Simulation summary

compound; symmetry; system; method; remark; surface formation energy [J m-2]
YSc₂Ir₃; P4/mmm; (110) facet, 4.6 Å film; PET-OMat-S (machine-learned potential); -; 1.44
Sr₄Mg₃Al; P4/mmm; (110) facet, 8.6 Å film; r²SCAN+rVV10; doubtful: it includes the strain energy of another functional's geometry; 0.64
Ir4Co5; I4/mmm; (110) surface, 11.0 Å film; DFT-r2SCAN; -; 2.63
CdSnO2; P21/m; (110) surface, 8.3 Å film; r²SCAN+D3(BJ)-ATM; doubtful: it includes the strain energy of another functional's geometry; 0.54
Ti2MnIn; P4/mmm; (110) surface, 4.3 Å film; r²SCAN+rVV10; -; 2.00
AgCu₄; I4/mmm; (110) facet, 3.8 Å film; DFT-PBEsol; -; 1.57
Au5Cu3; P4/mmm; (110) surface, 10.0 Å film; MACE-MPA-0 (machine-learned potential); -; 0.97
NiGe (nickel monogermanide); P4/nmm; (001) facet, 4.8 Å film; r²SCAN+rVV10; -; 1.29
Sr3Si2As4; C2/c; (001) surface, 9.3 Å film; DFT (LDA); doubtful: it includes the strain energy of another functional's geometry; 0.57
Fr2BiF6; P-3m1; (10-10) surface, 11.4 Å film; r²SCAN-L; doubtful: it includes the strain energy of another functional's geometry; 0.17
Ta₅W₂; R3̄m; (0001) facet, 13.0 Å film; DFT-HSE06; doubtful: it includes the strain energy of another functional's geometry; 3.56
V₅Se₂S₂; C2/m; (001) facet, 19.3 Å film; r²SCAN+D3(BJ); doubtful: it includes the strain energy of another functional's geometry; 1.08
SrMgPdSi₂; I4̄m2; (100) facet, 4.2 Å film; SevenNet-0 (machine-learned potential); -; 0.65
Sc₃Se₂S; Immm; (001) facet, 11.4 Å film; DFT (LDA); doubtful: it includes the strain energy of another functional's geometry; 0.92
IrRhPd; P3̄m1; (101̄0) facet, 7.0 Å film; DFT-r2SCAN; -; 2.41
Sc₂Pd₂Ge₃; Cmcm; (010) facet, 8.8 Å film; DFT-HSE06; doubtful: it includes the strain energy of another functional's geometry; 1.00